noncrystalline SiO2 surface with 4.1 OH per 100 Å², etch step (*O)2Si(OH)2 + H2O(g) → (*O)Si(OH)3 + *OH (H2O breaking the Si-O back bond; once the site has reacted with 1 H2O), at the Si that starts bonded to O at 1.61, O at 1.63, O at 1.63 and O at 1.63 Å, whose 1.63 Å bond breaks, 1.45 nm² cell; HSE06-D3(BJ)//r²SCAN+rVV10 (remark: r2SCAN+rVV10 missed its lab check on barriers; one patch of a glass that a learned potential made; one site of one small amorphous model; the surface is metastable, as it has a lower form); activation barrier (from the adsorbed state): 1.71 eV; transition-state energy (relative to the separated reactants): 0.99 eV; reverse barrier: 1.16 eV
Si(111), with one H on each top Si atom, etch step (*Si)GeH3 + HCl(g) → *SiH + GeH3Cl(g) (HCl breaking the last Ge-Si back bond), 1.15 nm² cell; HSE06-D3(BJ)//r²SCAN+rVV10 (remark: r2SCAN+rVV10 missed its lab check on barriers); activation barrier (from the adsorbed state): 1.67 eV; transition-state energy (relative to the separated reactants): 1.49 eV; reverse barrier (from the adsorbed products): 1.76 eV; overall barrier (largest rise from any state to a later one, desorption included): 1.67 eV